DFT results

Crystal; Space group; System; Theory; Remark; Result
SiI2N(CH3)2* → SiIN(CH3)2* + I* on Si-terminated ZrSi2(021) (c < a < b); -; -; harmonic transition-state theory on rev-vdW-DF2; "this method missed its lab check on barriers; no saddle was found on the path"; log₁₀(k_−1/s⁻¹), reverse step, per site with θ = 1 for each reacting adsorbate, T = 300 °C 4.2
atomic O adsorbed on Ru(10-15) precovered with 0.6 cymene per nm²; -; 1.69 nm² cell, cymene: p-cymene; RPBE//rev-vdW-DF2; "the same calculation in rev-vdW-DF2 missed its lab check on clean surfaces; the search may have missed a lower arrangement of the layer"; formation energy relative to H2O(g) and H2(g) -0.54 eV
aluminium nitride (AlN); -; N-site Se (SeN), charge 0, spin 1/2, about Cs symmetry, nucleus: N with 4 Al at 1.85 to 1.90 Å, 3.25 Å from the atom with the most spin; hybrid DFT (HSE06); -; integrated p spin density inside the atomic PAW sphere 0.026 electrons
an O vacancy with added N near the interface of La-doped HfO2/SiO2 on Si(001); -; 0.2 Å into the amorphous HfO2 from interface 2, the first interface of SiO2 with HfO2; hybrid DFT (HSE06); "one site in one model; includes a wider rearrangement of the stack; a lower structure may be missing; not checked against measurements"; "passivation energy relative to N2 molecules (negative if exothermic) with the Fermi level at Si midgap 0.92 eV; passivation energy with NH3, releasing 3/2 H2 (negative if exothermic, Fermi level at Si midgap) 2.04 eV"
TiC; Fm-3m; interstitial P, P takes a site of C and pushes that atom out, under 1 bar of P2, if no compound forms; PBEsol on rescaled r²SCAN geometries; "not checked against measurements; the lowest interstitial has a host atom off its site, which may take a high barrier to reach; in the undisturbed crystal it would dissolve less, bind to vacancies more strongly and perhaps move faster"; "log₁₀ solubility of P (P/host atomic ratio) at 100 °C -40.2; log₁₀ solubility of P (P/host atomic ratio) at 400 °C -24.1; log₁₀ solubility of P (P/host atomic ratio) at 800 °C -16.5"
tungsten monocarbide (WC); P-6m2; vacancy-mediated migration of Zr, W sublattice, paired with V_W, rich limits at the elemental references or the onset of spontaneous vacancy formation, other compounds not considered; DFT (r2SCAN); "this method missed its lab check; may not be converged with the cell's size; diffusion in real samples may be far faster"; "W-rich activation energy for diffusion via equilibrium vacancies 9.70 eV; C-rich activation energy for diffusion via equilibrium vacancies 9.24 eV"
La2Si2O7 glass; -; reaction Si-O + CH3OH → Si-OCH3 + H-O of one molecule with one Si-O bond, at one 1.63 Å bond picked for a low transition state and for a low product, with the attacked Si bonded to 4 O, and the leaving O to 1 Si and 2 La at angles of 100° and 130° to the bond, before the molecule comes; r²SCAN+rVV10; a learned potential made the glass; "Bader charge on Si at the site of attack 3.22 e; Bader charge on the leaving O atom -1.53 e"
amorphous phase of In-Ga-Zn-O with 2:3:1 cation stoichiometry; -; "In atom (bonded to 6 O; to 5 O without the defect; 2.71 Å from the defect) at interstitial H (charge +1; as a hydroxyl; nearest metals Ga at 2.6 Å, Zn at 2.6 Å, In at 2.7 Å, In at 2.7 Å and In at 2.7 Å)"; LAK on r²SCAN geometries; "such values missed their lab check, which had only other elements; a learned potential made the glass; the structure isn't a minimum in HSE06; includes a lasting rearrangement of the glass"; quadrupole coupling constant C_Q of ¹¹⁵In -167 MHz